Within r2SCAN, an O atom (bonded to 1 In and 2 Zn; 3.25 Å from the defect) at interstitial H (charge -1; as a hydroxyl; nearest metals Zn at 2.5 Å, Zn at 2.5 Å, In at 2.6 Å, In at 2.9 Å and In at 3.1 Å) in In-Zn-O in the amorphous phase (In:Zn at. ratio 1:1) (remark: not checked against measurements; a learned potential made the glass; it may ionize in a larger cell; metals trap two of the electrons, and in HSE06 such forms are almost never as stable as charge +1; includes a lasting rearrangement of the glass; without the cell's charged background, about 0.2 eV higher per unit of positive charge; with the core hole its sign may differ) is found to have an O 1s XPS binding energy shift (initial-state approximation) referenced to the mean of all O sites in the defect-free film of 0.11 eV and a defect-induced initial-state shift in the O 1s binding energy of the same atom of 0.10 eV.
An O atom (bonded to 1 In, 1 Ga and 1 Zn; to 1 In, 2 Ga and 1 Zn without the defect; 3.39 Å from the defect) at interstitial H (charge -1; as H on metal; nearest metals Ga at 1.5 Å, Zn at 2.3 Å, Ga at 3.1 Å, Ga at 3.2 Å and Ga at 3.2 Å) in amorphous InGaZnO_x (In/Ga/Zn molar ratio 1/2/1) was studied in r2SCAN (remark: not checked against measurements; a learned potential made the glass; usually not the lowest form at this charge; without the cell's charged background, about 0.2 eV higher per unit of positive charge; with the core hole its sign may differ), where its O 1s XPS binding energy shift (initial-state approximation) referenced to the mean of all O sites in the defect-free film equals -0.48 eV and its defect-induced initial-state shift in the O 1s binding energy of the same atom equals -0.38 eV.
An O atom (bonded to 2 In and 1 Ga; 1.83 Å from the defect) at interstitial H (charge +1; as a hydroxyl; nearest metals In at 2.5 Å, In at 2.6 Å, Ga at 2.6 Å, In at 3.0 Å and In at 3.3 Å) in amorphous In-Ga oxide (In:Ga = 2:1) was studied in r2SCAN (remark: not checked against measurements; a learned potential made the glass; without the cell's charged background, about 0.2 eV higher per unit of positive charge; with the core hole its sign may differ), where its O 1s XPS binding energy shift (initial-state approximation) referenced to the mean of all O sites in the defect-free film equals 0.06 eV and its defect-induced initial-state shift in the O 1s binding energy of the same atom equals 0.17 eV.
Within r2SCAN, an O atom (bonded to 1 In and 3 Zn; to 1 In and 4 Zn without the defect; 3.19 Å from the defect) at an O vacancy holding two H (charge 0; as two H on metals; the missing O was bonded to 1 In and 3 Zn; nearest metals In at 2.0 Å, Zn at 2.1 Å, Zn at 2.1 Å, Zn at 2.3 Å and In at 3.3 Å) in In-Zn-O in the amorphous phase (In:Zn at. ratio 1:3) (remark: not checked against measurements; a learned potential made the glass; with the core hole its sign may differ) is found to have an O 1s XPS binding energy shift (initial-state approximation) referenced to the mean of all O sites in the defect-free film of 0.05 eV and a defect-induced initial-state shift in the O 1s binding energy of the same atom of -0.10 eV.
Within r2SCAN, an O atom (bonded to 1 In, 1 Ga and 2 Zn; 3.35 Å from the defect) at interstitial H (charge -1; as a hydroxyl; nearest metals Zn at 2.4 Å, Ga at 2.4 Å, Ga at 2.5 Å, Ga at 2.7 Å and In at 2.9 Å) in amorphous InGaZnO_x (In/Ga/Zn molar ratio 3/2/1) (remark: not checked against measurements; a learned potential made the glass; metals trap two of the electrons, and in HSE06 such forms are almost never as stable as charge +1; includes a lasting rearrangement of the glass; without the cell's charged background, about 0.2 eV higher per unit of positive charge; with the core hole its sign may differ) is found to have an O 1s XPS binding energy shift (initial-state approximation) referenced to the mean of all O sites in the defect-free film of 0.35 eV and a defect-induced initial-state shift in the O 1s binding energy of the same atom of -0.09 eV.
Within r2SCAN, an O atom (bonded to 1 In and 3 Ga; to 1 In and 2 Ga without the defect; 3.71 Å from the defect) at an O vacancy holding one H (charge -1; as H on metal; the missing O was bonded to 3 In and 1 Ga; nearest metals Ga at 1.9 Å, In at 2.4 Å, In at 2.6 Å, In at 2.7 Å and In at 3.1 Å) in amorphous In-Ga oxide (In:Ga = 1:1) (remark: not checked against measurements; a learned potential made the glass; it may ionize in a larger cell; metals trap two of the electrons, and in HSE06 such forms are almost never as stable as charge +1; includes a lasting rearrangement of the glass; without the cell's charged background, about 0.2 eV higher per unit of positive charge; with the core hole its sign may differ) is found to have an O 1s XPS binding energy shift (initial-state approximation) referenced to the mean of all O sites in the defect-free film of -0.15 eV and a defect-induced initial-state shift in the O 1s binding energy of the same atom of 0.34 eV.
An O atom (bonded to 1 In, 1 Ga and 1 Zn; 2.56 Å from the defect) at an O vacancy holding two H (charge 0; as two H on metals; the missing O was bonded to 2 In and 1 Ga; nearest metals Ga at 1.8 Å, In at 2.1 Å, In at 2.5 Å, Ga at 3.0 Å and Zn at 3.0 Å) in amorphous InGaZnO_x (In/Ga/Zn molar ratio 2/3/1) was studied in r2SCAN (remark: not checked against measurements; a learned potential made the glass; with the core hole its sign may differ), where its O 1s XPS binding energy shift (initial-state approximation) referenced to the mean of all O sites in the defect-free film equals -0.10 eV and its defect-induced initial-state shift in the O 1s binding energy of the same atom equals 0.24 eV.
An O atom (bonded to 3 In and 1 Zn; 3.20 Å from the defect) at an O vacancy (charge 0; the missing O was bonded to 1 In and 3 Zn; nearest metals Zn at 1.7 Å, Zn at 1.7 Å, Zn at 1.7 Å, In at 2.5 Å and In at 3.4 Å) in In-Zn-O in the amorphous phase (In:Zn at. ratio 1:5) was studied in r2SCAN (remark: not checked against measurements; a learned potential made the glass; with the core hole its sign may differ), where its O 1s XPS binding energy shift (initial-state approximation) referenced to the mean of all O sites in the defect-free film equals 0.59 eV and its defect-induced initial-state shift in the O 1s binding energy of the same atom equals 0.08 eV.
Within r2SCAN, an O atom (bonded to 3 Ga; 3.21 Å from the defect) at interstitial H (charge -1; as a hydroxyl; nearest metals Ga at 2.3 Å, Ga at 2.5 Å, Ga at 2.7 Å, Ga at 2.8 Å and Ga at 3.0 Å) in amorphous Ga<sub>2</sub>O<sub>3</sub> (remark: not checked against measurements; a learned potential made the glass; metals trap two of the electrons; includes a lasting rearrangement of the glass; without the cell's charged background, about 0.2 eV higher per unit of positive charge; with the core hole its sign may differ) is found to have an O 1s XPS binding energy shift (initial-state approximation) referenced to the mean of all O sites in the defect-free film of -0.31 eV and a defect-induced initial-state shift in the O 1s binding energy of the same atom of -0.30 eV.
Within r2SCAN, an O atom (bonded to 2 In and 2 Zn; 3.25 Å from the defect) at interstitial H (charge -1; as a hydroxyl; nearest metals Ga at 2.3 Å, Zn at 2.4 Å, In at 2.7 Å, Zn at 2.8 Å and In at 2.9 Å) in amorphous InGaZnO_x (In/Ga/Zn molar ratio 5/1/3) (remark: not checked against measurements; a learned potential made the glass; it may ionize in a larger cell; metals trap two of the electrons, and in HSE06 such forms are almost never as stable as charge +1; includes a lasting rearrangement of the glass; without the cell's charged background, about 0.2 eV higher per unit of positive charge; with the core hole its sign may differ) is found to have an O 1s XPS binding energy shift (initial-state approximation) referenced to the mean of all O sites in the defect-free film of -0.10 eV and a defect-induced initial-state shift in the O 1s binding energy of the same atom of -0.32 eV.
Within r2SCAN, an O atom (bonded to 3 Ga; 3.33 Å from the defect) at interstitial H (charge +1; as a hydroxyl; nearest metals Zn at 2.3 Å, Ga at 2.4 Å, Zn at 2.8 Å, Ga at 3.0 Å and Ga at 3.1 Å) in Ga-Zn-O in the amorphous phase (Ga:Zn at. ratio 2:1) (remark: not checked against measurements; a learned potential made the glass; without the cell's charged background, about 0.2 eV higher per unit of positive charge; with the core hole its sign may differ) is found to have an O 1s XPS binding energy shift (initial-state approximation) referenced to the mean of all O sites in the defect-free film of 0.11 eV and a defect-induced initial-state shift in the O 1s binding energy of the same atom of 0.01 eV.
Within r2SCAN, an O atom (neighbours Ga at 1.82 Å (which has 4 O), Ga at 1.90 Å (5 O), Ga at 1.96 Å (5 O); 2.24 Å from the defect) at an O vacancy holding one H (charge +1; as H on metal; the missing O was bonded to 1 In and 3 Ga; nearest metals Ga at 1.9 Å, Ga at 2.1 Å, Ga at 2.5 Å, In at 2.5 Å and Ga at 3.2 Å) in amorphous In-Ga-Zn oxide (In:Ga:Zn = 1:4:1) (remark: not checked against measurements; a learned potential made the glass; without the cell's charged background, about 0.2 eV higher per unit of positive charge; with the core hole its sign may differ) is found to have an O 1s XPS binding energy shift (initial-state approximation) referenced to the mean of all O sites in the defect-free film of 0.10 eV and a defect-induced initial-state shift in the O 1s binding energy of the same atom of 0.60 eV.
An O atom (bonded to 3 In and 1 Zn; 2.82 Å from the defect) at an O vacancy holding one H (charge -1; as H on metal; the missing O was bonded to 3 In; nearest metals In at 1.9 Å, In at 2.0 Å, In at 2.7 Å, Zn at 3.0 Å and Zn at 3.1 Å) in amorphous In-Zn oxide (In:Zn = 2:1) was studied in r2SCAN (remark: not checked against measurements; a learned potential made the glass; it may ionize in a larger cell; metals trap two of the electrons, and in HSE06 such forms are almost never as stable as charge +1; without the cell's charged background, about 0.2 eV higher per unit of positive charge; with the core hole its sign may differ), where its O 1s XPS binding energy shift (initial-state approximation) referenced to the mean of all O sites in the defect-free film equals 0.06 eV and its defect-induced initial-state shift in the O 1s binding energy of the same atom equals -0.16 eV.
An O atom (bonded to 2 In and 1 Zn; 2.83 Å from the defect) at an O vacancy holding one H (charge -1; as H on metal; the missing O was bonded to 2 In, 1 Ga and 1 Zn; nearest metals In at 1.8 Å, Zn at 1.9 Å, Ga at 2.3 Å, In at 2.6 Å and Zn at 3.0 Å) in amorphous InGaZnO<sub>4</sub> was studied in r2SCAN (remark: not checked against measurements; a learned potential made the glass; it may ionize in a larger cell; metals trap two of the electrons, and in HSE06 such forms are almost never as stable as charge +1; without the cell's charged background, about 0.2 eV higher per unit of positive charge; with the core hole its sign may differ), where its O 1s XPS binding energy shift (initial-state approximation) referenced to the mean of all O sites in the defect-free film equals -0.84 eV and its defect-induced initial-state shift in the O 1s binding energy of the same atom equals -0.20 eV.
Within r2SCAN, an O atom (neighbours Ga at 1.88 Å (which has 4 O), Zn at 1.97 Å (4 O), In at 2.22 Å (6 O), Ga at 2.26 Å (5 O); 3.1 Å from the defect) at an O vacancy holding two H (charge 0; as two H on metals; the missing O was bonded to 2 Ga and 2 Zn; nearest metals Zn at 1.9 Å, Ga at 2.0 Å, Ga at 2.1 Å, Zn at 2.4 Å and Zn at 3.4 Å) in amorphous InGaZnO_x (In/Ga/Zn molar ratio 1/3/2) (remark: not checked against measurements; a learned potential made the glass; with the core hole its sign may differ) is found to have an O 1s XPS binding energy shift (initial-state approximation) referenced to the mean of all O sites in the defect-free film of 0.20 eV and a defect-induced initial-state shift in the O 1s binding energy of the same atom of 0.32 eV.
Within r2SCAN, an O atom (bonded to 1 In and 2 Ga; 2.60 Å from the defect) at interstitial H (charge +1; as a hydroxyl; nearest metals Ga at 2.4 Å, Ga at 2.6 Å, Ga at 2.9 Å, Ga at 2.9 Å and In at 3.1 Å) in In-Ga-O in the amorphous phase (In:Ga at. ratio 1:5) (remark: not checked against measurements; a learned potential made the glass; includes a lasting rearrangement of the glass; without the cell's charged background, about 0.2 eV higher per unit of positive charge; with the core hole its sign may differ) is found to have an O 1s XPS binding energy shift (initial-state approximation) referenced to the mean of all O sites in the defect-free film of -0.48 eV and a defect-induced initial-state shift in the O 1s binding energy of the same atom of 0.02 eV.
An O atom (bonded to 3 Ga; 3.75 Å from the defect) at an O vacancy (charge 0; the missing O was bonded to 3 Ga; nearest metals Ga at 1.5 Å, Ga at 1.7 Å, Ga at 2.9 Å, Ga at 3.0 Å and Zn at 3.5 Å) in Ga-Zn-O in the amorphous phase (Ga:Zn at. ratio 5:1) was studied in r2SCAN (remark: not checked against measurements; a learned potential made the glass; with the core hole its sign may differ), where its O 1s XPS binding energy shift (initial-state approximation) referenced to the mean of all O sites in the defect-free film equals 0.04 eV and its defect-induced initial-state shift in the O 1s binding energy of the same atom equals 0.05 eV.
An O atom (bonded to 3 In and 1 Ga; 2.84 Å from the defect) at an O vacancy (charge 0; the missing O was bonded to 3 In and 1 Ga; nearest metals In at 1.7 Å, In at 2.0 Å, Ga at 2.4 Å, In at 2.7 Å and In at 3.6 Å) in In-Ga-O in the amorphous phase (In:Ga at. ratio 3:1) was studied in r2SCAN (remark: not checked against measurements; a learned potential made the glass; with the core hole its sign may differ), where its O 1s XPS binding energy shift (initial-state approximation) referenced to the mean of all O sites in the defect-free film equals 0.55 eV and its defect-induced initial-state shift in the O 1s binding energy of the same atom equals 0.20 eV.
Within r2SCAN, an O atom (bonded to 1 In, 1 Ga and 2 Zn; 2.54 Å from the defect) at an O vacancy (charge +2; the missing O was bonded to 2 In and 2 Zn; nearest metals In at 2.2 Å, Zn at 2.5 Å, Zn at 2.5 Å, Zn at 2.9 Å and Zn at 3.2 Å) in amorphous In-Ga-Zn oxide (In:Ga:Zn = 5:1:6) (remark: not checked against measurements; a learned potential made the glass; includes a lasting rearrangement of the glass; without the cell's charged background, about 0.2 eV higher per unit of positive charge; with the core hole its sign may differ) is found to have an O 1s XPS binding energy shift (initial-state approximation) referenced to the mean of all O sites in the defect-free film of 0.34 eV and a defect-induced initial-state shift in the O 1s binding energy of the same atom of 0.50 eV.
An O atom (bonded to 3 In; 3.03 Å from the defect) at an O vacancy holding one H (charge +1; as H on metal; the missing O was bonded to 4 In; nearest metals In at 2.0 Å, In at 2.5 Å, In at 2.6 Å, In at 3.4 Å and In at 4.2 Å) in amorphous InGaZnO_x (In/Ga/Zn molar ratio 10/1/1) was studied in r2SCAN (remark: not checked against measurements; a learned potential made the glass; without the cell's charged background, about 0.2 eV higher per unit of positive charge; with the core hole its sign may differ), where its O 1s XPS binding energy shift (initial-state approximation) referenced to the mean of all O sites in the defect-free film equals -0.07 eV and its defect-induced initial-state shift in the O 1s binding energy of the same atom equals -0.17 eV.
Within r2SCAN, an O atom (bonded to 1 In and 3 Zn; 2.90 Å from the defect) (the lower in shift of 2 such) at an O vacancy holding two H (charge +2; as one H on metal and a hydroxyl; the missing O was bonded to 1 In and 3 Zn; nearest metals Zn at 1.9 Å, Zn at 2.0 Å, In at 2.2 Å, Zn at 2.2 Å and Zn at 2.8 Å) in amorphous In-Zn oxide (In:Zn = 1:2) (remark: not checked against measurements; a learned potential made the glass; without the cell's charged background, about 0.2 eV higher per unit of positive charge; with the core hole its sign may differ) is found to have an O 1s XPS binding energy shift (initial-state approximation) referenced to the mean of all O sites in the defect-free film of -0.07 eV and a defect-induced initial-state shift in the O 1s binding energy of the same atom of 0.05 eV.
An O atom (bonded to 1 In, 2 Ga and 1 Zn; 3.05 Å from the defect) at interstitial H (charge +1; as a hydroxyl; nearest metals Zn at 2.3 Å, Zn at 2.4 Å, Zn at 2.5 Å, Zn at 2.6 Å and In at 2.8 Å) in amorphous InGaZnO_x (In/Ga/Zn molar ratio 1/3/6) was studied in r2SCAN (remark: not checked against measurements; a learned potential made the glass; includes a lasting rearrangement of the glass; without the cell's charged background, about 0.2 eV higher per unit of positive charge; with the core hole its sign may differ), where its O 1s XPS binding energy shift (initial-state approximation) referenced to the mean of all O sites in the defect-free film equals -0.19 eV and its defect-induced initial-state shift in the O 1s binding energy of the same atom equals -0.83 eV.
An O atom (bonded to 1 In, 1 Ga and 1 Zn; 3.55 Å from the defect) at an O vacancy (charge +2; the missing O was bonded to 3 In and 1 Zn; nearest metals Zn at 2.0 Å, In at 2.2 Å, In at 2.6 Å, Zn at 2.8 Å and In at 3.2 Å) in amorphous InGaZnO_x (In/Ga/Zn molar ratio 2/1/2) was studied in r2SCAN (remark: not checked against measurements; a learned potential made the glass; without the cell's charged background, about 0.2 eV higher per unit of positive charge; with the core hole its sign may differ), where its O 1s XPS binding energy shift (initial-state approximation) referenced to the mean of all O sites in the defect-free film equals -0.20 eV and its defect-induced initial-state shift in the O 1s binding energy of the same atom equals -0.10 eV.
Within r2SCAN, an O atom (bonded to 2 In and 1 Ga; 2.62 Å from the defect) at an O vacancy with one H 2.3 Å away (charge -1; as H on metal; the missing O was bonded to 1 In and 2 Ga; the metals nearest to the vacant site are Ga at 1.7 Å, In at 1.7 Å, Ga at 2.2 Å, Zn at 3.2 Å and In at 3.2 Å) in amorphous InGaZnO_x (In/Ga/Zn molar ratio 2/1/1) (remark: not checked against measurements; a learned potential made the glass; it may ionize in a larger cell; metals trap two of the electrons, and in HSE06 such forms are almost never as stable as charge +1; without the cell's charged background, about 0.2 eV higher per unit of positive charge; with the core hole its sign may differ) is found to have an O 1s XPS binding energy shift (initial-state approximation) referenced to the mean of all O sites in the defect-free film of -0.12 eV and a defect-induced initial-state shift in the O 1s binding energy of the same atom of -0.04 eV.